First-principles data

- N on O's site in amorphous InGaZnO4 of low density (5.24 g/cm³), at an O site originally bonded to Ga at 1.83 Å, Zn at 1.98 Å, In at 2.05 Å: DD-PBE0 (remark: a learned potential made the glass; not checked against measurements, and a related check on crystals missed; one site in one model) energy of reaction of ½N2 with the oxygen vacancy of charge 0 to give a filled site of charge -1 (Fermi level at the bottom of the conduction band, negative if energetically favourable) 0.20 eV, energy of reaction of ½N2 with the oxygen vacancy of charge +2 to give a filled site of charge -1 (Fermi level at the bottom of the conduction band, negative if energetically favourable) -1.99 eV